Computed values

Formula, Functional, Remark, Hopping diffusion barrier E_hop along the lowest-barrier direction [eV]
single palladium adatom on one pseudomorphic layer of Pd on Cu(111), PBEsol, "not checked against measurements; the adatom is metastable, as it's lower once it enters or rearranges the surface; the added element's arrangement is assumed", 0.095